formula & case & functional & remark & indium-115 quadrupolar coupling C_Q [MHz] \\
\hline
InGaZnO$_4$ (amorphous, low density, 5.53 g/cm³) & In atom (bonded to 5 O at 2.09 to 2.42 Å), pristine, quenched model 2 & HSE06 on r²SCAN geometries & such values missed their lab check, which had only other elements; a learned potential made the glass & -220 \\